Computed values

Compound  System  Method  Remark  Result
NH2-terminated α-cristobalite SiO2(101) surface (4.9 groups per nm²)  reaction N-H* + HfCl4 → N-HfCl3* + HCl (first ligand exchange), 1.63 nm² cell  ωB97M-V//r2SCAN+rVV10  not checked against measurements; the surface is metastable, as it has a lower form  pre-reaction adsorption energy, negative when bound -1.85 eV; overall reaction energy, from separated reactants to separated products -0.44 eV; reaction energy from separated reactants to adsorbed products, before desorption -0.71 eV; ΔE_des of the gaseous product 0.28 eV
4H-SiC(0001), with one OH on each top Si atom  etch step (*C)3Si(OH) + HCl(g) → (*C)3SiCl + H2O(g) (HCl replacing OH), 0.98 nm² cell  RPBE//r2SCAN+rVV10  not checked against measurements; on the hexagonally stacked one of this polytype's two terraces  initial-state adsorption energy E_ad (negative for binding) 0.01 eV; energy of the separated products relative to the separated reactants 0.51 eV; reaction energy from separated reactants to adsorbed products 0.41 eV; E_des of the gaseous product 0.09 eV
Si(100)(2×1)-H, one H atop each dimer atom  etch step (*Si)2(*SiH)SiF + HCl(g) → (*Si)(*SiH)SiClF + *SiH (HCl breaking the Si-Si back bond), 1.18 nm² cell  ωB97M-V//r2SCAN+rVV10  not checked against measurements  binding energy of the reactant on the surface before reaction (negative if bound) -0.29 eV; energy of reaction, separated reactants to product -0.51 eV
amorphous HfO2 with 6.7 OH per nm²  reaction O-H* + AlMe2(OiPr) → O-AlMe(OiPr)* + CH4 (first ligand exchange), 1.19 nm² cell  rev-vdW-DF2//r2SCAN+rVV10  not checked against measurements; one patch of a glass that a learned potential made  pre-reaction adsorption energy, negative when bound -2.18 eV; overall reaction energy, from separated reactants to separated products -2.87 eV; energy of the separated products relative to the separated reactants, at the best site found -3.50 eV; reaction energy from separated reactants to adsorbed products, before desorption -3.10 eV; ΔE_des of the gaseous product 0.22 eV
hydrogen-passivated Si0.5Ge0.5(100)-2×1 surface with a single H bonded to every dimer atom  etch step (*Ge)(*GeH)(*Si)SiH + HF(g) → (*GeH)(*Si)SiHF + *GeH (HF breaking the Si-Ge back bond), at the Si that starts bonded to H at 1.49, Si at 2.36, Ge at 2.40 and Ge at 2.45 Å, whose 2.40 Å bond breaks, 1.22 nm² cell  HSE06-D3(BJ)//r2SCAN+rVV10 with a ωB97M-V cluster correction  not checked against measurements; one random arrangement of the alloy  initial-state adsorption energy E_ad (negative for binding) -0.19 eV; relative energy of the product (separated reactants = 0) -0.38 eV
amorphous Si3N4 substrate covered with NH2 at 4.3 per nm² and NH at 4.3 per nm²  etch step (*N)2(*NH)SiF + HF(g) → (*N)2SiF2 + *NH2 (HF breaking the Si-N back bond (to *NH), with a neighbouring group of the surface as the proton's relay), at the Si that starts bonded to F at 1.61, N at 1.70, N at 1.78 and N at 1.82 Å, whose 1.70 Å bond breaks, 1.16 nm² cell  HSE06-D3(BJ)//r2SCAN+rVV10  not checked against measurements; one patch of a glass that a learned potential made; one site of one small amorphous model; the surface is metastable, as it has a lower form  initial-state adsorption energy E_ad (negative for binding) -0.65 eV
Ge(110) with H termination away from the reaction site  reaction B2H6(g) → BH3* + BH3(g) (dissociative adsorption) at two bonded surface atoms (bare Ge and bare Ge), 1.36 nm² cell  r2SCAN+rVV10  not checked against measurements  pre-reaction adsorption energy, negative when bound -0.29 eV; overall reaction energy, from separated reactants to separated products 1.04 eV; energy of the separated products relative to the separated reactants, at the best site found 0.95 eV